We ran HSE03 on the (100) facet of TiV<sub>5</sub> (space group #65) (10.8-Å-thick slab) and found that its calculated E<sub>gap</sub> is 0.00 eV.

We ran r²SCAN+D3(BJ) on a neutral vacant Al site (VAl) (site 2 of 2) in LiAgAl<sub>2</sub>S<sub>4</sub> (space group #82) (32-atom supercell, elemental reference states) and found that its defect formation enthalpy ΔH<sub>f</sub> is 7.01 eV.

We ran HSE on a neutral Br vacancy in a sheet of YHBrI (36-atom cell) and found that its thickness d from the bottommost to the topmost atom is 4.090 Å, its mean radial displacement of the defect's first coordination shell (positive outward) is -0.033 Å and its largest host-atom relaxation distance is 0.091 Å.

When ordered Ta<sub>0.5</sub>Nb<sub>0.5</sub>P (space group #5) is calculated with r²SCAN, the a-axis lattice constant is 4.710 Å, the lattice parameter b is 11.43 Å, the length of lattice vector c is 7.445 Å and the conventional-cell β is 108.4 deg.